{"compound": "Mg5ZnO6", "space_group": "C2/m, #12", "system": "O vacancy, site 8j at 0.25 0.17 0.25", "method": "r²SCAN with HSE06 band edges", "remark": "further charges may be stable", "unpaired-electron count n_unp at a net charge of +2": 0.00, "unpaired-electron count n_unp at a net charge of +1": 1, "unpaired-electron count n_unp at a net charge of 0": 0.00}
{"compound": "hexagonal Rb3Sb", "space_group": "P63/mmc", "system": "Rb vacancy, site 4f at 1/3 2/3 0.58", "method": "r²SCAN+rVV10 with HSE06 band edges", "remark": "further charges may be stable", "unpaired-electron count n_unp at a net charge of 0": 1, "unpaired-electron count n_unp at a net charge of -1": 0.00}